DFT results

cristobalite-type boron arsenate, neutral B vacancy (V<sub>B</sub>), 30-atom supercell, elemental reference states by DFT (PBEsol) → energy of formation 11.25 eV
PbSiGe<sub>2</sub> (Pmn2<sub>1</sub>) by DFT (PBEsol) → density of states within about 0.2 eV of the Fermi energy 0.102 states/eV per atom
MgGeN2 (P3m1) by r2SCAN+D3(BJ) (remark: doubtful) → hole effective mass (harmonic mean over directions) 0.681 m₀
NiCu<sub>2</sub> (Fm-3m), (1 1 1) surface plane, t<sub>film</sub> = 15.9 Å by DFT-LDA → computed E<sub>gap</sub> 0.00 eV
AlBN<sub>2</sub> (P3m1), (11-20) surface plane, t<sub>film</sub> = 5.7 Å by PBEsol+D3(BJ) → E<sub>vac</sub> − E<sub>VBM</sub> 5.13 eV
CaF2-type platinum dialuminide, (1 1 1) surface plane, t<sub>film</sub> = 6.8 Å by RPBE → density of states within about 0.2 eV of the Fermi energy 0.464 states/eV per atom
Ru2NiSi6 (Immm), (100) surface, 5.8 Å film by SevenNet-l3i5 (machine-learned potential) → surface energy per unit area 1.46 J/m^2
SnS2, sheet by HSE06 hybrid DFT → E<sub>vac</sub> − E<sub>VBM</sub> 7.35 eV
SrH<sub>4</sub>O<sub>3</sub> (Pmc2<sub>1</sub>), two-dimensional crystal, 1 layer thick by revPBE+D3(BJ) → CBM effective mass 0.57 m₀
SiGe (C2/c), (100) surface, 9.6 Å film, hydrogen-capped by AM05 → computed E<sub>gap</sub> 1.14 eV; vs observed: Si0.5Ge0.5 (alloy, amorphous): optical gap 1.45 eV (film, hydrogenated a-Si,Ge:H, about 50 at.% Ge, glow discharge, Tauc plot)
rock-salt hafnium nitride by DFT-LDA → density of states within about 0.2 eV of the Fermi energy 0.295 states/eV per atom, Fermi-surface average of v<sub>F</sub> 11.16 10⁵ m/s
indium antimonide (InSb), (110) surface slab, approximately 9 Å thick by DFT (PBE) → cell parameter a 4.693 angstrom, unit cell dimension b 6.637 angstrom, ⟨d<sub>NN</sub>⟩ 2.857 angstrom, thickness t measured between outermost atomic centres 7.656 angstrom